Computed values

compound & case & method & remark & top harmonic frequency among the H vibrations [cm^-1] & H Bader charge [e] \\
\hline
an O vacancy holding one H in amorphous In-Ga-Sn-Zn oxide (In:Ga:Sn:Zn = 2:1:1:2) & charge -1, with H bonded to Ga at 1.65 Å, and 2.48 Å from the nearest O & DFT-r2SCAN & a learned potential made the glass; this method's wavenumbers just missed their lab check & 1566 & -0.48 \\